Calculated properties

| compound | space group | case | method | remark | result |
|---|---|---|---|---|---|
| Rh3Pb2Se2 | R-3m | S substituting for Se, 1 in 8 | GGA-PBEsol | - | electronic DOS in a window of about ±0.4 eV centered on the Fermi energy 0.483 states/eV per atom |
| HfTiSi4 | F222 | - | GGA-PBEsol | - | electronic DOS in a window of about ±0.4 eV centered on the Fermi energy 0.337 states/eV per atom |
| Co3Ag3Cu3InPd2 | P3m1 | - | GGA-PBEsol | - | electronic DOS in a window of about ±0.4 eV centered on the Fermi energy 0.735 states/eV per atom; near-EF spin polarization -51.63 %; largest local spin magnetic moment μ_spin 1.637 μ_B; ΔE_mix vs. P3m1 CoAgCuIn and P3m1 CoAgCuPd -58.05 meV per atom |
| GeGa2Te4 | - | sheet | GGA-PBE | - | electronic DOS in a window of about ±0.4 eV centered on the Fermi energy 0.266 states/eV per atom |
| HfMoN2 | P-6m2, no. 187 | neutral V_{Mo}, supercell size: 32 atoms | DFT-LDA | - | electronic DOS in a window of about ±0.4 eV centered on the Fermi energy 0.448 states/eV per atom |
| MgAg6Zn | P4/mmm, no. 123 | neutral V_{Ag} (next to 8 Ag and 4 Zn), supercell size: 32 atoms | r²SCAN | - | electronic DOS in a window of about ±0.4 eV centered on the Fermi energy 0.281 states/eV per atom |
| Cu3In2GaS3Se3 | P31m | - | PW91 | - | electronic DOS in a window of about ±0.4 eV centered on the Fermi energy 0.222 states/eV per atom |
| RuCo2 | P-3m1, no. 164 | - | WC | not the ground state | electronic DOS in a window of about ±0.4 eV centered on the Fermi energy 1.437 states/eV per atom; near-EF spin polarization -18.99 %; largest local spin magnetic moment μ_spin 1.339 μ_B |
| CuAl5 | Cmmm, no. 65 | neutral V_{Cu}, supercell size: 36 atoms | rev-vdW-DF2 | - | electronic DOS in a window of about ±0.4 eV centered on the Fermi energy 0.383 states/eV per atom |
| Te5Se3 | I4/mmm, no. 139 | - | GGA-PBEsol | - | electronic DOS in a window of about ±0.4 eV centered on the Fermi energy 0.586 states/eV per atom |
| HfRu2IrO8 | P2/m, no. 10 | N_{O} (next to 2 Ir and 1 Ru), 12.5% N doping | SCAN | - | electronic DOS in a window of about ±0.4 eV centered on the Fermi energy 0.479 states/eV per atom |
| Ba4Mg2In2Si3Ge | Fmm2 | neutral In vacancy, 24-atom cell | GGA-PBEsol | - | electronic DOS in a window of about ±0.4 eV centered on the Fermi energy 0.509 states/eV per atom |
| TaNbCN | Pmm2, no. 25 | O_{C} (next to 2 Nb and 4 Ta), substitution level 1/8 | GGA-PBE | - | electronic DOS in a window of about ±0.4 eV centered on the Fermi energy 0.442 states/eV per atom |
| TiMo3N4 | P-6m2, no. 187 | S_{N} (next to 3 Mo and 3 Ti), 25% S doping | DFT-LDA | - | electronic DOS in a window of about ±0.4 eV centered on the Fermi energy 0.442 states/eV per atom |
| ZrTaC2 | P4/mmm, no. 123 | neutral V_{Zr}, supercell size: 32 atoms | GGA-PBE | - | electronic DOS in a window of about ±0.4 eV centered on the Fermi energy 0.270 states/eV per atom |
| NbSnS3Se | P3m1 | W substituting for Nb, 1 in 4 | LAK | - | electronic DOS in a window of about ±0.4 eV centered on the Fermi energy 0.222 states/eV per atom |
| gamma-TiAl | - | B_{Al}, 6.25% B doping | r²SCAN | - | electronic DOS in a window of about ±0.4 eV centered on the Fermi energy 0.753 states/eV per atom |
| Zr2CN | P4/mmm, no. 123 | neutral V_{Zr} (next to 6 N), supercell size: 48 atoms | GGA-PBE | - | electronic DOS in a window of about ±0.4 eV centered on the Fermi energy 0.216 states/eV per atom |
| Pt3S2Se4 | P3m1, no. 156 | neutral V_{Pt} (site 3 of 3), supercell size: 36 atoms | DFT-LDA | - | electronic DOS in a window of about ±0.4 eV centered on the Fermi energy 0.363 states/eV per atom |
| Hf3CN2 | P-3m1, no. 164 | - | DFT-LDA | - | electronic DOS in a window of about ±0.4 eV centered on the Fermi energy 0.264 states/eV per atom |
| NbSnS2Se2 | P2/m, no. 10 | P_{S}, substitution level 1/8 | r2SCAN+rVV10 | - | electronic DOS in a window of about ±0.4 eV centered on the Fermi energy 0.306 states/eV per atom |
| HfTiC | R3m | P substituting for C, under +0.5% of biaxial strain in the (0001) plane, 14.3% P | GGA-PBEsol | - | electronic DOS in a window of about ±0.4 eV centered on the Fermi energy 0.627 states/eV per atom |
| NbSSe | - | Ta_{Nb} in a sheet, in-plane strain εxx = εyy = +1%, 25% Ta | GFN1-xTB (tight binding) | - | electronic DOS in a window of about ±0.4 eV centered on the Fermi energy 0.922 states/eV per atom |
| hcp Zn | P63/mmc | - | r²SCAN | - | electronic DOS in a window of about ±0.4 eV centered on the Fermi energy 0.180 states/eV per atom |
| TaMoC2 | P-6m2 | - | DFT-LDA | - | electronic DOS in a window of about ±0.4 eV centered on the Fermi energy 0.518 states/eV per atom |
| NbWSSe3 | Pmm2, no. 25 | - | r2SCAN+rVV10 | - | electronic DOS in a window of about ±0.4 eV centered on the Fermi energy 0.383 states/eV per atom |
| NiPt3Si4 | Pm, no. 6 | - | GGA-PBEsol | - | electronic DOS in a window of about ±0.4 eV centered on the Fermi energy 0.270 states/eV per atom; G_VRH 81.72 GPa; E_Hill 215.0 GPa; ν_VRH 0.316 |
| NbMoS3Se | P3m1 | P substituting for S (site 3 of 3), 1 in 12 | r2SCAN+rVV10 | - | electronic DOS in a window of about ±0.4 eV centered on the Fermi energy 0.362 states/eV per atom |
| Hf3TiN4 | Pmmm | Nb substituting for Hf (site 1 of 2), 1 in 12 | r²SCAN | - | electronic DOS in a window of about ±0.4 eV centered on the Fermi energy 0.322 states/eV per atom |
| WMoSi4 | Cmme, no. 67 | Ge_{Si} (next to 1 Mo, 5 Si and 4 W), 12.5% Ge doping | GGA-PBEsol | - | electronic DOS in a window of about ±0.4 eV centered on the Fermi energy 0.136 states/eV per atom |
| SnPt2Se6 | P-3m1, no. 164 | Sb_{Se} (site 2 of 3), 4.17% Sb doping | SCAN | - | electronic DOS in a window of about ±0.4 eV centered on the Fermi energy 0.184 states/eV per atom |
| LiCdGa2 | P2/m, no. 10 | neutral V_{Li} (site 2 of 2), supercell size: 24 atoms | GGA-PBE | doubtful: the k-mesh, or the interpolation on it, may be too coarse | electronic DOS in a window of about ±0.4 eV centered on the Fermi energy 0.314 states/eV per atom |